{"formula": "elemental rhodium", "sg": "Fm3̄m, cubic", "case": "step edge parallel to [11̄2] between (110) terraces, not reconstructed, height of one monolayer", "xc": "PBEsol", "remark": "the same calculation in r2SCAN+rVV10 missed its lab check; not converged with the slab's thickness or the k-mesh; sensitive to numerical error, as the lowest step costs so little", "step energy per unit length normalized to that of the step along [11̄0]": 112.23}
{"formula": "tungsten silicide", "case": "step edge parallel to [11̄1] between (110) terraces, C11b structure, unreconstructed, one layer high", "xc": "r2SCAN+rVV10 on rescaled PBEsol geometries", "remark": "this method missed its lab check; not converged with the slab's thickness or the k-mesh; the unreconstructed terrace may be unstable against steps; sensitive to numerical error, as the lowest step costs so little", "step energy per unit length normalized to that of the step along [11̄0]": 233.13}